Calculated properties

* monoclinic C12H10MnN2O6 (C2/c, no. 15): r²SCAN+rVV10 shifted to the HSE06 gap refractive index at 589 nm (at 29° from a) 1.61, refractive index at 589 nm (at 37° from c) 2.00, refractive index at 589 nm (along b) 2.02
* monoclinic AgMnO7P2 (P2_1/c, no. 14): r²SCAN+U shifted to the HSE06 gap refractive index at 589 nm (along a) 1.87, refractive index at 589 nm (perpendicular to the ab plane) 1.96, refractive index at 589 nm (along b) 1.98
* triclinic AgBr2GaI2 (P1, no. 1): r²SCAN+rVV10 shifted to the HSE06 gap refractive index at 589 nm (at 34° from c) 2.04, refractive index at 589 nm (at 5° from a) 2.08, refractive index at 589 nm (at 48° from b) 2.13
* RbMgInCl6 (P312): r²SCAN+rVV10 shifted to the HSE06 gap refractive index at 589 nm (across c) 1.68, refractive index at 589 nm (along c) 1.67
* monoclinic As2Cu (P2_1/c, no. 14): r²SCAN shifted to the HSE06 gap refractive index at 589 nm (at 42° from c) 4.69, refractive index at 589 nm (at 20° from a) 5.09, refractive index at 589 nm (along b) 5.55
* BaCeN2 (P63/mmc): r²SCAN shifted to the HSE06 gap refractive index at 589 nm (across c) 3.69, refractive index at 589 nm (along c) 3.85
* monoclinic LiPS2Se (C2/m, no. 12): r²SCAN shifted to the HSE06 gap refractive index at 589 nm (at 19° from c) 2.46, refractive index at 589 nm (along b) 2.46, refractive index at 589 nm (at 14° from a) 2.77
* monoclinic CdCl4Pd (P2_1/c, no. 14): r²SCAN+rVV10 shifted to the HSE06 gap refractive index at 589 nm (along b) 2.06, refractive index at 589 nm (at 15° from c) 2.15, refractive index at 589 nm (at 11° from a) 2.25
* monoclinic Li2Pb3PuS6 (C2/m, no. 12): r²SCAN shifted to the HSE06 gap refractive index at 589 nm (nearly perpendicular to the bc plane) 2.92, refractive index at 589 nm (along b) 3.03, refractive index at 589 nm (at 3° from c) 3.12
* rhombohedral Ag6F8Sr (R-3, no. 148): r²SCAN shifted to the HSE06 gap refractive index at 589 nm (across c) 1.84, refractive index at 589 nm (along c) 1.85
* monoclinic B2La3N5 (P2_1/c, no. 14): r²SCAN shifted to the HSE06 gap refractive index at 589 nm (at 5° from c) 2.68, refractive index at 589 nm (along b) 2.75, refractive index at 589 nm (nearly perpendicular to the bc plane) 2.77
* rhombohedral Mn5O15Sr6 (R32, no. 155): r²SCAN+U shifted to the HSE06 gap refractive index at 589 nm (across c) 2.13, refractive index at 589 nm (along c) 2.34
* Bi(TeO3)I (P21/c): r²SCAN shifted to the HSE06 gap + spin-orbit coupling refractive index at 589 nm (at 29° from a) 2.44, refractive index at 589 nm (along b) 2.50, refractive index at 589 nm (at 43° from c) 2.78
* monoclinic FeLa2MgO6 (C2/m, no. 12): r²SCAN+U shifted to the HSE06 gap refractive index at 589 nm (at 54° from a) 2.21, refractive index at 589 nm (at 13° from b) 2.53, refractive index at 589 nm (at 25° from c) 2.64
* orthorhombic AgS4ScZr (Imma, no. 74): r²SCAN shifted to the HSE06 gap refractive index at 589 nm (along a) 3.15, refractive index at 589 nm (along b) 3.09, refractive index at 589 nm (along c) 3.14
* rhombohedral Cr2K2O8Pb (R-3m, no. 166): r²SCAN shifted to the HSE06 gap refractive index at 589 nm (across c) 2.21, refractive index at 589 nm (along c) 2.12